Ru(0001), with a quarter layer of O in hcp hollows (2×2), recoil ejection of Ru from the surface, kick along the outward normal to the Ru atom, which has 9 Ru-Ru bonds to the surface and lies 1.23 Å below the highest atom, 1.01 nm² cell at 0 K, one trajectory after a recoil of 8.108 eV by r2SCAN molecular dynamics -> kinetic energy of the Ru along the normal (at 142.87 fs) 0.95 eV, kinetic energy of the Ru along the normal (at 181.87 fs) 0.75 eV